{"compound": "Ag2HgSiTe2Se2", "space_group": "No. 42", "method": "r²SCAN+rVV10", "bulk modulus [GPa]": 49}
{"compound": "Fe2Co3", "space_group": "No. 12", "method": "r2SCAN", "field gradient Vzz (Fe) [×10²¹ V/m²]": -1.07, "field gradient's asymmetry (Fe)": 0.92}
{"compound": "MgAg2Al", "space_group": "No. 123", "method": "r2SCAN", "interband ε2 (0.5 eV)": 47, "interband ε2 (0.75 eV)": 9.9, "interband ε2 (1 eV)": 5.9, "interband ε2 (1.25 eV)": 14, "interband ε2 (1.5 eV)": 27, "interband ε2 (2 eV)": 29}
{"compound": "Sr2YPuO6", "space_group": "No. 14", "method": "r²SCAN shifted to the HSE06 gap", "refractive index at 589 nm (at 51° from c)": 2.00, "refractive index at 589 nm (along b)": 2.01, "refractive index at 589 nm (at 16° from a)": 2.01}
{"compound": "Ba2Pt4GaSn3", "space_group": "P-4m2", "method": "r2SCAN", "electrons per atom (filled shells, Ba 5p)": 6.0, "band centre from the Fermi level (filled shells, Ba 5p) [eV]": -13.37, "electrons per atom (filled shells, Pt 5d)": 9.2, "band centre from the Fermi level (filled shells, Pt 5d) [eV]": -3.22, "electrons per atom (filled shells, Ga 4s)": 1.4, "band centre from the Fermi level (filled shells, Ga 4s) [eV]": -6.07}
{"compound": "CuTe2Se2", "space_group": "No. 15", "method": "r²SCAN+rVV10", "colour CIELAB (L*)": 76, "colour CIELAB (a*)": 0.00, "colour CIELAB (b*)": -2, "colour CIELAB (C*)": 2}
{"compound": "MnFeCo2", "space_group": "No. 123", "method": "r2SCAN", "resistivity times mean free path along worst axis [×10⁻¹⁶ Ω m²]": 15.6, "spin polarisation of current [%]": 89}
{"compound": "Ba3CaPt2O9", "space_group": "C2/c", "method": "r2SCAN", "sizes of spin moments (with spin-orbit coupling, Pt) [μB]": 0.00, "net spin moment (with spin-orbit coupling) [μB per formula unit]": 0.00}